When the recoil ejection of S from the surface of molybdenum (100) (clean starting surface, added sulfur coverage 10.1 nm⁻²) (sulfur at the very top of the slab, attached through 4 S–Mo bonds, recoiling perpendicularly outward, 0 K, 0.79 nm² cell) is calculated with r²SCAN molecular dynamics (remark: this method missed its lab check on differences between elements' cohesive energies), the threshold recoil energy is 5.53 eV and the ratio of the threshold recoil energy to the frozen-atom removal energy is 1.02.